Computed values

Compound  Space group  System  Method  εzz (z normal to the (001) plane) [%]
O4 Ti1 W1  P-42_1m  biaxial ε∥ = +1.5%, (001) plane  DFT-PBEsol  -1.462